First-principles data

Calculations on the (100) surface of MgNiIn [Pnma, no. 62] (4.3-Å-thick slab) with GGA-PBEsol yield a surface energy of 1.10 J m-2. With HSE, we obtain for the (110) surface of MgZrPd2 [P4/mmm, no. 123] (9.1-Å-thick slab) (remark: doubtful: it includes the strain energy of another functional's geometry) a surface energy of 1.24 J m-2.